DFT results

- MgZn4Ga4 [I4/mmm]: r2SCAN unscreened plasma energy of free electrons 9.63 eV, lowest plasmon 13.21 eV, plasmonic quality −ε1/ε2 at 633 nm 1.2, sunlight absorbed by an opaque piece 12 %, daylight through a 10 nm film 9 %, width of hyperbolic range 0.00 eV
- Sr2MgAu [R3m, #160]: r2SCAN field gradient Vzz (Mg) 2.07 ×10²¹ V/m², field gradient's asymmetry (Mg) 0.00, quadrupole coupling size (Mg) 9.97 MHz, highest NQR line (Mg) 2.99 MHz